Computed values

CoIr3Sb4S4 in R3
functional: SevenNet-0 (machine-learned potential)
remark: without LO-TO splitting
highest-frequency Γ mode without LO–TO splitting: 280 cm⁻¹

rhombohedral BaPdZn2 in #166, (0001) plane strained biaxially by +3.6%, remaining dimensions unchanged
functional: DFT-PBEsol
remark: without LO-TO splitting
highest-frequency Γ mode without LO–TO splitting: 143 cm⁻¹

rhombohedral Ba3La4Se9 in #146
functional: DFT-PBEsol
remark: without LO-TO splitting
highest-frequency Γ mode without LO–TO splitting: 212 cm⁻¹

cubic Sr2Pd in #225
functional: DFT-PBEsol
remark: without LO-TO splitting
highest-frequency Γ mode without LO–TO splitting: 130 cm⁻¹

tetragonal W4Rh in #139
functional: MACE-MPA-0 (machine-learned potential)
remark: without LO-TO splitting
highest-frequency Γ mode without LO–TO splitting: 146 cm⁻¹

MgYGaGe2 in P3m1
functional: hybrid DFT (HSE06)
remark: without LO-TO splitting
highest-frequency Γ mode without LO–TO splitting: 295 cm⁻¹

CuSiAsO in R3m
functional: DFT-PBEsol
remark: without LO-TO splitting
highest-frequency Γ mode without LO–TO splitting: 881 cm⁻¹

rhombohedral H3SBr in #160
functional: BEEF-vdW
remark: doubtful: it relaxed to a cell whose proportions differ from the given one's by over 8%; without LO-TO splitting
highest-frequency Γ mode without LO–TO splitting: 2187 cm⁻¹